1. tetragonal Ni2 Pd1 Zn3 in #123: r²SCAN ⟨q_Bader⟩(Ni) -0.24 e, ⟨q_Bader⟩(Pd) -0.44 e, ⟨q_Bader⟩(Zn) 0.31 e
2. orthorhombic Co3 Ti4 Zn1 in #47: r²SCAN elastic constant C11 230 GPa, elastic constant C12 107 GPa, elastic constant C13 101 GPa, elastic constant C22 268 GPa, elastic constant C23 69.4 GPa, elastic constant C33 275 GPa